First-principles data

We ran HISS on rutile MoO2(110) (10.4-Å-thick slab) (remark: doubtful: it includes the strain energy of another functional's geometry) and found that its γ_surf is 1.78 J/m^2.